Calculated properties

r2SCAN with semicore states gives a Ga atom (bonded to 4 O at 1.85 to 1.88 Å) in indium gallium oxide (amorphous, 1 In per 5 Ga) (pristine structure from quench run 2) (remark: such values missed their lab check; a learned potential made the glass) a quadrupole coupling C_Q of ⁷¹Ga of 13.8 MHz.

r2SCAN+rVV10 with HSE06 band edges predicts that Ge on Mo's site in 2H-MoSe2 in P63/mmc has a transition level above valence band (0/-1) of 0.50 eV, a transition level below conduction band (0/-1) of 0.89 eV, a transition level above valence band (-1/-2) of 0.92 eV and a transition level below conduction band (-1/-2) of 0.48 eV.

transition-state theory on ωB97M-V//PBE0-D3(BJ) predicts that the gas-phase reaction Mo(OiPr)5 → MoH(OiPr)4 + Me2CO (remark: not checked against measurements; the saddle lies below the separated products) has a log10 of the high-pressure rate constant in s⁻¹ (200 °C) of -3.6, a log10 of the high-pressure rate constant in s⁻¹ (300 °C) of -0.7 and a log10 of the high-pressure rate constant in s⁻¹ (400 °C) of 1.4.

r2SCAN+rVV10 gives the reaction OH* + Hthd → thd* + H2O (Hthd = 2,2,6,6-tetramethyl-3,5-heptanedione (enol)) on model SiOCH: methylated a-SiO₂, 2.8 Si-CH₃ nm⁻², 1.4 OH nm⁻² (1.45 nm² supercell) (remark: one patch of a glass that a learned potential made; the slab may have a lower form) a lower bound on the transition state's imaginary frequency of 41 cm-1 and a zero-point correction to the transition-state energy (relative to the separated reactants) of 0.07 eV.

PBEsol predicts that the band of the Hf-F stretch of F bonded to Hf (6 modes per cell) on fluorinated monoclinic HfO2(-111), with 18.3 F per nm² (cell area 1.3 nm²) (remark: not checked against measurements; rough, from few k-points) has an infrared intensity (per cell, summed over both in-plane directions) of 310 km/mol.

r2SCAN+rVV10 gives wurtzite-type GaN with scandium substituted on 25% of the cation sites (no applied stress, one quasirandom Ga₃₆Sc₁₂N₄₈ supercell, single-domain homogeneous reversal by way of the h-BN-type structure) (remark: not checked against measurements) a switching barrier of 268.2 meV per formula unit and an energy of the reversed state relative to the start, with the dopants left in place of 2.2 meV per formula unit.

scalar-relativistic CCSD(T) predicts that an isolated pair of neutral Be and In atoms (lowest electronic state found, head-on collision, by centre-of-mass energy) (remark: not checked against measurements) has a distance of closest approach (at 1 eV) of 1.940 Å, a distance of closest approach (at 3 eV) of 1.716 Å, a distance of closest approach (at 10 eV) of 1.382 Å, a distance of closest approach (at 30 eV) of 1.079 Å, a distance of closest approach (at 100 eV) of 0.798 Å and a distance of closest approach (at 300 eV) of 0.577 Å.

ωB97M-V//ωB97X-D3(BJ) predicts that gaseous TiHF (name: fluorohydridotitanium) (remark: not checked against measurements; a ground state's spin is unsure; spin-contaminated) has an adiabatic electron affinity of 0.67 eV and an anion vertical detachment energy of 0.69 eV.

PBEsol on r2SCAN+rVV10 geometries gives an unsupported (100) thin film of brookite-phase TiO₂ with 6 cation layers (indexed with a = 9.2 Å, b = 5.4 Å, c = 5.1 Å, no adsorbates) (remark: not checked against measurements; these methods wrongly put other TiO2 phases below rutile) an energy relative to the bulk rutile (P42/mnm) phase of 250.6 meV per cation and an energy of the crystal that it was cut from relative to the bulk rutile (P42/mnm) phase of -41.9 meV per cation.

ωB97M-V//r2SCAN+rVV10 gives the reaction GaCl* + F* + SiCl4(g) → GaCl2* + SiFCl3(g) at a top Ga atom (originally bonded to 3 N and 3 F) on GaN(0001), with three F for every four top Ga atoms (1.40 nm² surface cell) (remark: not checked against measurements; the polar slab has an unscreened field) a reaction energy of the ligand's uptake of -0.93 eV.

ωB97M(2)//PBE0-D3(BJ) predicts that the gas-phase reaction GaH2(OSiMe3) → GaH2 + OSiMe3 (remark: not checked against measurements) has a bond dissociation enthalpy at 298 K of 471.8 kJ/mol.

r2SCAN+rVV10 gives Zr on In's site in In3AlAs4 in P-43m (an ordered alloy) a distance from the Zr atom to its nearest neighbour, As (charge +1) of 2.62 Å and a displacement of the Zr atom from the lattice site (charge +1) of 0.02 Å.

PBE0-D3(BJ) gives the gas-phase reaction SiMe2Cl2 → SiMeCl2 + Me a bond dissociation enthalpy at 298 K of 377.0 kJ/mol and a reaction entropy at 298 K and 1 bar of 170 J/(mol K).

HSE06 on r2SCAN+rVV10 geometries predicts that wurtzite-type Al₀.₆₇Sc₀.₃₃N with lanthanum substituted on 16.7% of the cation sites ((0001) film, -2% biaxial strain, Al₂₄Sc₁₆La₈N₄₈ SQS cell, homogeneous polarization switching via the h-BN-like structure) has a calculated band gap (at the transition state) of 2.5 eV.

PBEsol predicts that Al on Nb(110) in pseudomorphic registry (remark: the same calculation in r2SCAN+rVV10 missed its lab check on wetting) has an energy per atom to add monolayer 1 from the unstrained bulk metal (negative if it wets) of -0.71 eV, an energy per atom to add monolayer 2 from the unstrained bulk metal of -0.05 eV, an energy per atom to add monolayer 3 from the unstrained bulk metal of 0.04 eV, a change in surface energy from the first monolayer, against the bulk metal of -1.51 J/m², a binding energy per atom of the first monolayer against free atoms (positive if bound) of 4.52 eV and an energy per atom to bury the first monolayer under the substrate's top layer of 0.55 eV.

a collision-limit estimate on CCSD(T)//PBE0-D3(BJ) predicts that the gas-phase reaction SnMe3(vinyl) → SnMe3 + vinyl (remark: not checked against measurements) has a log10 of an upper bound on the high-pressure rate constant in s⁻¹ (200 °C) of -17.2, a log10 of an upper bound on the high-pressure rate constant in s⁻¹ (300 °C) of -10.9 and a log10 of an upper bound on the high-pressure rate constant in s⁻¹ (400 °C) of -6.5.

r2SCAN+rVV10//rev-vdW-DF2 predicts that Al(C₂H₅)₃* + RhF₆* -> Al(C₂H₅)₃F* + RhF₅* on Al/Rh-terminated RhAl (110) (remark: the same calculation in rev-vdW-DF2 missed its lab check; a lower minimum lies just before the saddle; the saddle is mainly another motion than the bond's breaking; further bonds break past the saddle; the top lies below the separated reactants or products) has an activation barrier from the separately adsorbed reactants of -1.28 eV.

r²SCAN gives an O atom (bonded to 3 Ga; to 4 Ga without the defect; 2.64 Å from the defect) at an O vacancy holding two H (charge +2; as one H on metal and a hydroxyl; the missing O was bonded to 3 Ga; nearest metals Ga at 1.8 Å, Ga at 2.4 Å, Ga at 2.8 Å, Ga at 2.9 Å and Ga at 3.1 Å) in amorphous 1:4:1 indium-gallium-zinc oxide (remark: not checked against measurements; a learned potential made the glass; without the cell's charged background, about 0.2 eV higher per unit of positive charge; with the core hole its sign may differ) an initial-state O 1s binding-energy shift (relative to its element's mean in the defect-free film) of 0.72 eV and an initial-state O 1s binding-energy shift (relative to the same atom without the defect) of 0.31 eV.

a collision-limit estimate on r2SCAN-D4//PBE0-D3(BJ) predicts that the gas-phase reaction As(OtBu)3 → As(OtBu)2 + OtBu (remark: not checked against measurements) has a log10 of an upper bound on the high-pressure rate constant in s⁻¹ (200 °C) of -12.6, a log10 of an upper bound on the high-pressure rate constant in s⁻¹ (300 °C) of -6.8 and a log10 of an upper bound on the high-pressure rate constant in s⁻¹ (400 °C) of -2.7.

PBEsol ΔSCF on r2SCAN+rVV10 geometries predicts that a C atom (in C2H6N; bonded to 3 H and N; one of 2 alike) of the adsorbed product of the step SiMe3(NMe2) → SiMe3* + NMe2* on bare Si(100) p(2×2) surface with tilted dimers (at a coverage of 0.85/nm²) (remark: its lab check passed, but had no case like this; the product may have lower forms) has a core-level C 1s binding energy (from the vacuum level of the adsorbate-free surface, calibrated to one measured line) of 290.18 eV.

PBE0-D3(BJ)//ωB97X-D3(BJ) gives the gas-phase dissociative electron attachment e⁻ + BH3(SMe2) → BH2(SMe2)⁻ (as loosely held pieces) + H (remark: not checked against measurements) a thermochemical threshold energy at 0 K of 2.51 eV.

rev-vdW-DF2//r2SCAN+rVV10 predicts that the etch step (*Ge)2(*SiH)GeH + HCl(g) → (*Ge)(*SiH)GeHCl + *GeH (HCl breaking the Ge-Ge back bond) on Si₀.₅Ge₀.₅(100) (2×1) reconstruction with one H on each atom of the dimers (1.22 nm² surface cell) (remark: not checked against measurements; one random arrangement of the alloy) has an adsorption energy before reaction (negative if bound) of -0.19 eV and a reaction energy (from the separated reactants to the product) of 0.09 eV.

HSE06 predicts that Cl on C's site next to interstitial H in 4H-SiC in P63mc (4H polytype, charge +1, spin 1/2, on the quasi-cubic site of C, about C1 symmetry, nucleus: Si with 3 C at 1.83 Å, 1 Cl at 2.51 Å and 2 Si at 2.61 to 2.62 Å, with the most spin) (remark: the isotropic part lacks core polarization) has a principal ²⁹Si hyperfine value (smallest in size) of -83.4 MHz, a principal ²⁹Si hyperfine value (middle in size) of -83.7 MHz and a principal ²⁹Si hyperfine value (largest in size) of -234 MHz.

r2SCAN+rVV10 predicts that monoclinic (P21/c) HfO2 with Si on 6.25% of the cation sites and uncompensated vacancies on 3.12% of the O sites (stress-free, one quasi-random Hf30Si2O62 cell) has a mean Born effective charge of Si of 2.56 e, a mean Born effective charge of Hf of 5.11 e and a mean Born effective charge of O of -2.56 e.